Computed values

* Cr2InSc3O12 [Amm2]: LDA+U (remark: doubtful: it includes the strain energy of another functional's geometry) energy of mixing from In2CrO6 and Sc2CrO6 in the I-42m structure 11.84 meV/atom